Computed values

We ran DFT (r2SCAN) on the (21-31) twin boundary in hcp Ru with F solute (substituting for Ru on the boundary plane, one solute atom per 0.93 nm²) (remark: this method missed its lab check) and found that its segregation energy relative to a substitutional site in bulk Ru (negative = favorable segregation) is -2.01 eV.